First-principles data

| Crystal | System | Functional | Remark | Result |
|---|---|---|---|---|
| Mo(acac)3 adsorbed on Mo(110) precovered with 3.4 C2H5 per nm² | 1.75 nm² cell, acac: acetylacetonate | optB88-vdW//rev-vdW-DF2 | the same calculation in rev-vdW-DF2 missed its lab check on clean surfaces | adsorption energy (negative if bound) -3.94 eV; change in adsorption energy from the clean surface (positive if weaker) 2.56 eV |
| Ru(EtCp)2 adsorbed on Al-terminated RuAl(100) precovered with 22.3 Ru per nm² | 1.61 nm² cell | optB88-vdW//rev-vdW-DF2 | the same calculation in rev-vdW-DF2 missed its lab check on clean surfaces; an adsorbate's ring lies on the surface, and has nearly left its metal; it may split as it lands; the search may have missed a lower arrangement of the layer | adsorption energy (negative if bound) -5.12 eV |
| HCl/Cl-covered γ-TiAl(110) (Al-terminated, 11.0 Cl/nm²) | 1.37 nm² cell | optB88-vdW//rev-vdW-DF2 | the same calculation in rev-vdW-DF2 missed its lab check on clean surfaces; the surface itself rearranges; the layer rearranges into a lower form than its reference; may include a further rebuilding of the surface; the layer is metastable | adsorption energy (negative if bound) -0.22 eV; change in adsorption energy from the clean surface (positive if weaker) 0.06 eV |
| Ni(iPr-dad)2 adsorbed on Al/Ni-terminated NiAl(110) precovered with 0.6 iPr-dad per nm² | 1.64 nm² cell, iPr-dad: 1,4-diisopropyl-1,4-diazabutadiene | RPBE//rev-vdW-DF2 | the same calculation in rev-vdW-DF2 missed its lab check on clean surfaces | adsorption energy (negative if bound) 0.61 eV; change in adsorption energy from the clean surface (positive if weaker) 0.16 eV |
| HCOOH on Rh(111) at an initial Cp coverage of 1.3 nm⁻² | 1.57 nm² cell | RPBE//rev-vdW-DF2 | the same calculation in rev-vdW-DF2 missed its lab check on clean surfaces | adsorption energy (negative if bound) -0.03 eV |
| Mo((CH3)3CN)2(N(CH3)2)2 adsorbed on Si-terminated tetragonal MoSi2(112) precovered with 4.8 CH3 per nm² | 1.65 nm² cell | rev-vdW-DF2 | this method missed its lab check on clean surfaces | adsorption energy (negative if bound) -0.58 eV |
| Ru(C2H5)Cp(CO)2 adsorbed on Ru(10-15) precovered with 1.8 (Cp) per nm² | 1.69 nm² cell | optB88-vdW//rev-vdW-DF2 | the same calculation in rev-vdW-DF2 missed its lab check on clean surfaces | adsorption energy (negative if bound) -3.19 eV |
| SiH3CH3* on Si-terminated CoSi2(111) precovered by CH2CHCH2* at 6.3 nm⁻² | 1.12 nm² cell | r²SCAN+rVV10//rev-vdW-DF2 | the same calculation in rev-vdW-DF2 missed its lab check on clean surfaces; the surface itself rearranges; the search may have missed a lower arrangement of the layer | adsorption energy (negative if bound) -0.34 eV; change in adsorption energy from the clean surface (positive if weaker) -0.06 eV |
| PH3 on fluorinated wurtzite ZnO(0001) (5.6 bridging F/nm²) | coverage 0.92 per nm², intact | HSE06-D3//r²SCAN+rVV10 | not checked against measurements; the slab has an unscreened polarization field; a bond of the surface opens | adsorption energy (negative if bound) -0.94 eV |
| H2 adsorbed on Si-terminated NiSi2(111) precovered with 7.8 Cl per nm² | 1.15 nm² cell | r²SCAN+rVV10//rev-vdW-DF2 | the same calculation in rev-vdW-DF2 missed its lab check on clean surfaces | adsorption energy (negative if bound) -0.04 eV; change in adsorption energy from the clean surface (positive if weaker) 0.00 eV |
| N2 on MeCp-covered Ir(111) (MeCp coverage 1.9 nm⁻²) | 1.61 nm² cell | rev-vdW-DF2 | this method missed its lab check on clean surfaces | adsorption energy (negative if bound) -0.57 eV |
| ZrCl4 on the fluorinated anatase TiO2(001) surface (terminal F, 4.7 per nm²) | coverage 0.78 per nm², intact | ωB97M-V//r²SCAN+rVV10 | not checked against measurements; the real surface's reconstruction is left out | adsorption energy (negative if bound) -2.32 eV |
| hexafluorobutadiene adsorbed on GaN(0001), with OH on three in four of the top Ga atoms and H2O on the rest | coverage 0.95 per nm², intact | ωB97M-V//r²SCAN+rVV10 | not checked against measurements; the slab has an unscreened polarization field; the surface is metastable, as it has a lower form; at best metastable, as a reacted form is lower in r2SCAN+rVV10 | adsorption energy (negative if bound) -0.45 eV |
| SiCl4 adsorbed on Si-terminated PtSi(011) (b < a < c) precovered with 17.7 Pt nm⁻² | 1.58 nm² cell | RPBE//rev-vdW-DF2 | the same calculation in rev-vdW-DF2 missed its lab check on clean surfaces | adsorption energy (negative if bound) 0.36 eV |
| H2O2 on an aminated monoclinic HfO2(001) slab with 3.8 bridging NH2 and 3.8 bridging OH per nm² | coverage 0.95 per nm², intact | RPBE-D3//r²SCAN+rVV10 | not checked against measurements; the surface is metastable, as it has a lower form | adsorption energy (negative if bound) -0.74 eV |
| AlCl3 adsorbed on the Al/Cu-terminated (001) surface of η2-CuAl, indexed with b < c < a | - | r²SCAN+rVV10//rev-vdW-DF2 | the same calculation in rev-vdW-DF2 missed its lab check | adsorption energy (negative if bound) -2.38 eV; formation energy (against Al(s), HCl(g) and H2(g)) -5.50 eV |
| dicobalt hexacarbonyl tert-butylacetylene adsorbed on fluorinated bixbyite In2O3(111), with 3.4 bridging F per nm² | coverage 0.56 per nm², intact | rev-vdW-DF2//r²SCAN+rVV10 | not checked against measurements | adsorption energy (negative if bound) -0.81 eV |
| SiBrI3/TiSi2(021) adsorption system (C49 phase, Si outermost layer, axes ordered a < c < b) | - | optB88-vdW//rev-vdW-DF2 | the same calculation in rev-vdW-DF2 missed its lab check; some starts fell apart, so it may be short-lived | adsorption energy (negative if bound) -0.74 eV; formation energy (against HBr(g), SiH4(g), HI(g) and H2(g)) -3.56 eV |
| atomic N adsorbed on bare diamond(100), with symmetric dimers (2×1) | coverage 0.99 per nm² | HSE06-D3//r²SCAN+rVV10 | the same calculation in r2SCAN+rVV10 missed its lab check | adsorption energy (negative if bound) -4.02 eV; adsorption energy (against half a free N2 molecule) 0.89 eV |
| B2H6 adsorbed on α-cristobalite SiO2(101) with 4.9 F per nm² | coverage 0.61 per nm², intact | RPBE-D3//r²SCAN+rVV10 | not checked against measurements | adsorption energy (negative if bound) -0.23 eV |
| Si2Cl6 on OH/H-terminated Ge(100)-(2×1), one of each per dimer, with the OH groups all on one side of the dimer row | coverage 0.78 per nm², intact | r²SCAN+rVV10 | not checked against measurements; partly dissociated, with a bond stretched by over 18% | adsorption energy (negative if bound) -0.82 eV |
| single I atom on CoSi(100) (Co/Si termination) with 4.3 preadsorbed PF3 per nm² | 1.17 nm² cell | r²SCAN+rVV10//rev-vdW-DF2 | the same calculation in rev-vdW-DF2 missed its lab check on clean surfaces; the slab's lower magnetic state isn't used | adsorption energy (negative if bound) -2.67 eV; change in adsorption energy from the clean surface (positive if weaker) 0.12 eV |
| RuO4 on a fluorinated rutile SnO2(110) slab with 4.7 terminal and 4.7 bridging F per square nanometre | coverage 0.78 per nm², intact | rev-vdW-DF2//r²SCAN+rVV10 | not checked against measurements; depends on the slab's thickness | adsorption energy (negative if bound) -0.29 eV |
| Al(C2H5)3 adsorbed on Al-terminated Al3Ti(110) precovered with 12.9 F per nm² | 1.4 nm² cell | rev-vdW-DF2 | this method missed its lab check on clean surfaces; the surface itself rearranges; the search may have missed a lower arrangement of the layer; may include a further rebuilding of the surface | adsorption energy (negative if bound) -1.11 eV |